1. Al2Ti in Cmmm, off-center substitutional Cl at the Al site, the 2d Al site, with the a axis shorter than b: r2SCAN relaxation volume (216-site supercell) 9.0 Å³, distance from the defect atom to the nearest Ti atom 2.42 Å, displacement of the Cl defect atom from the center of its site 0.75 Å
2. an O vacancy near the interface of amorphous HfO2 on monolayer WSe2, 2.0 Å into the amorphous HfO2 from interface 2, at a site bonded to 3 Hf: HSE06+D3(BJ) (remark: one site in one model; one charge is only metastable; a lower structure may be missing; this method missed its lab check) vertical level above valence band of monolayer WSe2 (charge +1 to +2) 0.65 eV, relaxation energy after the vertical transition (charge +1 to +2) 1.15 eV, mass-weighted displacement ΔQ between the charge states (+2/+1) 5.8 amu^½ Å
3. the reaction cyclo[CH(SiH)CHCHCHCH]* → cyclo[CH(Si)CHCHCHCH]* + H* on Si-terminated IrSi(011) (axes b < a < c): rev-vdW-DF2 (remark: not checked against measurements) reaction energy (each species adsorbed separately) 0.18 eV
4. amorphous InGaZnO4 of low density (4.75 g/cm³), O atom (bonded to 2 In, 1 Ga and 1 Zn; 2.87 Å from the defect) at an O vacancy holding one H (charge -1; as H on metal; the missing O was bonded to 2 In, 1 Ga and 1 Zn; nearest metals Zn at 2.1 Å, Ga at 2.2 Å, In at 2.6 Å, Ga at 3.2 Å and In at 3.2 Å): HSE06 on r2SCAN geometries (remark: such values missed their lab check; a learned potential made the glass; it may ionize in a larger cell; metals trap two of the electrons, and in HSE06 such forms are almost never as stable as charge +1; includes a lasting rearrangement of the glass) quadrupole coupling C_Q of ¹⁷O 3.12 MHz
5. IrI₃/IrAl(110) with mixed Al/Ir termination: rev-vdW-DF2 (remark: this method missed its lab check; some starts fell apart, so it may be short-lived) adsorption energy (negative if bound) -5.90 eV, formation energy (against Ir(s), HI(g) and H2(g)) -3.92 eV
6. Sc-doped, O-deficient Pca2_1 ZrO₂ with Sc on 6.25% of cation sites and O vacancies on 1.56% (charge-compensating) plus 1.56% (uncompensated) of the O sites, no applied stress, one quasirandom Zr₃₀Sc₂O₆₂ supercell, single-domain homogeneous reversal by way of the T phase (P4_2/nmc): LDA (remark: the same calculation in r2SCAN+rVV10 missed its lab check; real films switch at far lower fields) intrinsic coercive field from the path's steepest slope (forward) 9.9 MV/cm, intrinsic coercive field from the path's steepest slope (backward) 8.2 MV/cm
7. initially clean AlN(10-10) with 9.7 adsorbed HF molecules per nm², reaction HF(g) → HF(surface, split or whole), cell area 0.93 nm²: r2SCAN+rVV10 (remark: not checked against measurements; a rebuilt layer, which a real surface needn't reach) mean reaction energy (from zero up to this coverage) -2.82 eV, mean reaction energy (from 6.5 per nm² up to this coverage) -1.10 eV
8. gaseous Pt(CH3O)(MeCp)(CH3)2: ωB97X-D3(BJ) dipole moment 3.32 D
9. the gas-phase dissociative electron attachment e⁻ + AlHBr2 → AlBr2 + H⁻: ωB97M-V//ωB97X-D3(BJ) (remark: not checked against measurements) thermochemical threshold energy at 0 K 2.77 eV
10. amorphous SiO₂ bearing 4.1 silicon-bound CH₃ groups per square nanometer, surface Si atom (bonded to 3 O and C; 1.6 Å below the surface's top heavy atom; one of 4 alike): r2SCAN on r2SCAN+rVV10 geometries (remark: one small patch, and a learned potential made the glass) Bader charge of Si (ground state) 3.11 e, Bader charge of Si (with the core hole, counting its charge) 2.98 e, range of the initial-state Si 2p3/2 shifts over the like atoms (highest less lowest) 0.37 eV
11. borophosphosilicate glass (Si₂₈B₆P₄O₇₅, B:P:Si = 3:2:14), reaction P-O + H2 → P-H + H-O of one molecule with one P-O bond, one typical scissile bond of 1.56 Å, first coordination shell of the attacked P: 4 O, of the leaving O: 1 P and 1 Si subtending 143°: PBE0-D3(BJ) on r2SCAN+rVV10 geometries (remark: the glass is a bond-switching model) calculated gap of the cell at Γ (before the molecule comes) 7.73 eV, calculated gap of the cell at Γ (with the molecule beside it, before it reacts) 7.82 eV, calculated gap of the cell at Γ (in the product) 7.80 eV
12. fcc-Cu(111)/C40-NbSi₂(0001) interface, written bottom/top, 4:1 surface unit cells matched, mismatch strain up to 2.7%, each crystal twisted by 28° from the previous one (close-packed rows): PBEsol (remark: the same calculation in r2SCAN missed its lab check; an idealized interface) work of adhesion (between the lower Cu and the upper NbSi2) 3.48 J/m²
13. gas-phase reaction Hf(MeCp)2(CH3)2 + cyclo[CH2SiH2CH2SiH2] → Hf(CH2SiH2CH2SiH2CH3)(MeCp)2(CH3), second reactant: a molecular model of a carbosilane ring of two Si; surface modeled: a low-k organosilicate: ωB97X-D3(BJ) (remark: another of the model's groups binds in the highest saddle, which may lie too low) activation entropy at 298 K and 1 bar (from separated reactants, singlet path) -227.7 J/(mol K), zero-point contribution to the activation enthalpy (from separated reactants, singlet path) 19.0 kJ/mol
14. LiAg₂Al in Fm-3m, r²SCAN geometry: r2SCAN + spin-orbit coupling + Boltzmann transport with a constant mean free path (remark: the same calculation in r2SCAN missed its lab check) apparent carrier density from the size of the mean Hall coefficient at 295 K 10.5 ×10²² cm⁻³, Hall mobility at 295 K per nm of mean free path 0.673 cm²/(V s)
15. β-gallium sesquioxide, Cr-on-Ga substitution (Cr(Ga)), charge 0, spin 3/2, on the Ga site with 6 O at a mean 2.00 Å, about Cs symmetry, nucleus: Ga with 4 O at 1.83 to 1.87 Å, 3.35 Å from the atom with the most spin, mean of 2 alike: HSE06 (remark: the isotropic part lacks core polarization) principal ⁶⁹Ga hyperfine value (smallest in size) 10.2 MHz, principal ⁶⁹Ga hyperfine value (middle in size) 10.4 MHz, principal ⁶⁹Ga hyperfine value (largest in size) 12.7 MHz
16. CHCHCHCHC(ads) → CCHCHCHC(ads) + H(ads) on hexagonal MoSi₂(10-11) (Si termination): r2SCAN+rVV10//rev-vdW-DF2 (remark: not checked against measurements) reaction energy (each species adsorbed separately) 0.27 eV
17. (0001) face of 4H-SiC with one hydrogen atom bonded to every surface silicon atom, etch step (*C)3SiH + H2O(g) + H2O(g) → (*C)3Si(OH) + H2(g) + H2O(g) (H2O replacing H, with a second H2O as the proton's relay), in-plane cell area of 0.98 nm²: transition-state theory on rev-vdW-DF2//r2SCAN+rVV10 (remark: r2SCAN+rVV10 missed its lab check on barriers; on the hexagonally stacked one of this polytype's two terraces) log10 of the rate constant of crossing the barrier in s⁻¹ (from the adsorbed state, 25 °C) -11.1, log10 of the rate constant of crossing the barrier in s⁻¹ (from the adsorbed state, 250 °C) -2.8, log10 of the rate constant of crossing the barrier in s⁻¹ (from the adsorbed state, 600 °C) 1.5
18. an isolated pair of neutral In and Pb atoms, lowest electronic state found: scalar-relativistic r2SCAN energy of the next electron configuration found above the lowest (2.6 Å apart) 0.93 eV
19. gas-phase reaction Co(CH2CHCH2)(CO)3 → Co(CO)3 + CH2CHCH2: a collision-limit estimate on ωB97M-V//PBE0-D3(BJ) with Lindemann falloff (remark: not checked against measurements; unsure, as CCSD(T) disagrees) log10 of an upper bound on the rate constant in s⁻¹ (300 °C, in 100 Pa of N2) 1.0
20. a-SiCN:H (39 at.% H, Si₃₆N₂₂C₂₈H₅₄), reaction Si-N + HCl → Si-Cl + H-N of one molecule with one Si-N bond, one typical site, r(Si–N) = 1.77 Å, CN of attacked Si = 3 N + 1 C, CN of leaving N = 3 Si, θ(Si–N–Si) = 118°, 122° from the reacting bond: r2SCAN+rVV10 (remark: the glass is a bond-switching model) zero-point correction to the reaction energy (from the free gas and the empty glass) 0.16 eV
21. amorphous oxide of In and Zn in the atomic ratio 1:3, O atom (neighbours Zn at 1.84 Å (which has 3 O), Zn at 2.01 Å (4 O), Zn at 2.08 Å (4 O), Zn at 2.35 Å (5 O); 3.54 Å from the defect) at an O vacancy (charge +2; the missing O was bonded to 1 In and 3 Zn; nearest metals In at 2.1 Å, Zn at 2.3 Å, Zn at 2.7 Å, Zn at 3.1 Å and Zn at 3.2 Å), 1 eV smearing, energy calibration from the experimental ZnO peak position: LAK with a full core hole on r2SCAN geometries (remark: not checked against measurements; a learned potential made the glass) peak cross-section of the O K-edge absorption (1st of 4 peaks) 0.97 Mb, peak cross-section of the O K-edge absorption (2nd of 4 peaks) 0.54 Mb, peak cross-section of the O K-edge absorption (3rd of 4 peaks) 0.51 Mb, peak cross-section of the O K-edge absorption (4th of 4 peaks) 0.46 Mb
22. cell of 16 MgO formula units in the NaCl structure with 8 Be substituting for Mg, one SQS supercell relaxed to zero stress, P1 symmetry, pseudocubic a ≤ b ≤ c: LDA (remark: the same calculation in PBEsol on the r2SCAN+rVV10 structure missed its lab check; the rock-salt cell is probably only metastable) optical permittivity along a 3.15, optical permittivity along b 3.10, optical permittivity along c 3.12
23. seventh intermediate in the aqueous cleavage of the Si-N bond of SiF2-NH in the ring SiF2NH(SiH2NH)2 (a cluster model of silicon nitride) by acid hydrolysis with H3O⁺, 3 further explicit waters, etchant at 1 mol/L, associative path; at this point: adduct: B3LYP-D4/C-PCM Si-N distance (bond to the leaving group) 2.015 Å
24. gaseous Mn(CO), name: carbonylmanganese: B2GP-PLYP-D3(BJ)//ωB97X-D3(BJ) (remark: not checked against measurements) vertical ionization energy 7.33 eV, adiabatic electron affinity 0.01 eV
25. bare RuAl(110), O atom (bonded to C and Si) of intact adsorbed Si(OEt)4, coverage 1.00 per nm²: r2SCAN+rVV10 (remark: at best metastable, as a reacted form is lower) bond length O-C 1.42 Å, bond length O-Si 1.66 Å, height above the adsorbate-free surface's top heavy atom 3.5 Å
26. atomic Cl adsorbed on Si-terminated CoSi2(111) precovered with 8.1 Cl per nm², 1.12 nm² cell: rev-vdW-DF2 (remark: the surface itself rearranges) net Bader charge on the adsorbate -0.62 e, work function change on adsorption -0.08 eV, highest harmonic wavenumber of the adsorbate 327 cm-1
27. As DB [one Al, one Ga, one In back-bonded] near the Al₂O₃/As-terminated In₀.₅Ga₀.₅As(001) interface, 1.0 Å into the In0.5Ga0.5As from interface 2, the lower As-terminated (001) face of In0.5Ga0.5As against Al2O3, total charge +1, reaction: As-H → bare As + H in a nearby bond: HSE06 (remark: one path at one site in one model; the bonds that change differ from those named; an end point may not be fully relaxed; more than one step, with one saddle converged; not checked against measurements) energy of the transition state relative to the neutral passivated site alone and a hole at the valence edge of In0.5Ga0.5As 1.44 eV
28. single gas-phase pair of neutral Rb and Ag atoms, for the lowest state found, signed by the polarity of the silver end: scalar-relativistic r2SCAN dipole moment (0.3 Å apart) 2.50 D, dipole moment (0.35 Å apart) 0.52 D, dipole moment (0.4 Å apart) 1.05 D, dipole moment (0.45 Å apart) -0.45 D, dipole moment (0.5 Å apart) -2.25 D, dipole moment (0.6 Å apart) -3.19 D
29. polar orthorhombic (Pca21) HfO₂ with Sn on 18.8% of the cation sites, zero stress, single Hf₂₆Sn₆O₆₄ SQS, single domain, axis 1 ∥ long axis, axis 3 ∥ P (fluorite reference): LDA (remark: not checked against measurements) piezoelectric constant e33 -2.01 C/m², piezoelectric constant e31 -2.39 C/m², piezoelectric constant e32 -1.62 C/m², piezoelectric constant e15 -0.35 C/m², piezoelectric constant e24 0.45 C/m²
30. YAl₃N₄ in Cm, B-on-N substitution (B(N)), ordered alloy, Wyckoff position 2a, neighbors: 2 Al + 2 Y, mean distance 1.99 Å: r2SCAN with HSE06 band edges (remark: such peaks were too low in GaN) emission peak if radiative (hole capture at charge +1) 1.72 eV
31. trimolybdenum silicide in Pm-3n, (110) face, outer planes as cut: Si2/Mo2/Mo2/Mo2 at depths of 0.0/0.9/1.7/2.6 Å: rev-vdW-DF2 (remark: not checked against measurements) work function 4.76 eV
32. Ge–N bond cleavage in Ge(OH)₃-NH₂ (a cluster model of an oxidized germanium nitride surface) by HF in aqueous solution, microsolvated by 3 extra waters, 1 mol/L etchant, associative route: ωB97M-V/C-PCM//B3LYP-D4 (remark: this method missed its lab check; a structure keeps a stray imaginary mode) Gibbs energy barrier at 25 °C (largest rise from the reactants or any minimum reached first) 37.1 kJ/mol, log10 of the Eyring rate per bond in s⁻¹ (25 °C, 1 mol/L of etchant) 6.3